LaLuO3 [P2/c] by DFT-PBEsol (remark: doubtful) -> hole effective mass (harmonic mean over directions) 2.079 m0